Calculated properties

Compound  System  Method  Remark  ⁶⁹Ga A-tensor eigenvalue of least magnitude [MHz]  ⁶⁹Ga principal hyperfine coupling constant (second largest in magnitude) [MHz]  Largest-magnitude principal value of the ⁶⁹Ga hyperfine tensor [MHz]
hexagonal gallium nitride  As_N defect, charge +1, spin 1/2, about C1 symmetry, nucleus: Ga with 3 N at 1.92 to 1.93 Å and 1 As at 2.29 Å, 2.29 Å from the atom with the most spin  hybrid DFT (HSE06)  the isotropic part lacks core polarization  -45.8  -47.2  -51.7